First-principles data

aluminum nitride, aluminum-site tungsten (WAl), net charge: +1, number of unpaired electrons: 2; PBEsol; tungsten–nitrogen distance for the 3 closest nitrogen neighbors 1.97 Å; k_stretch(W–N) for the 3 nearest N atoms 17.1 eV/Å²; W–N distance (4th nearest N atom) 2.09 Å; W–N stretching force constant for the 4th nearest N atom 9.3 eV/Å²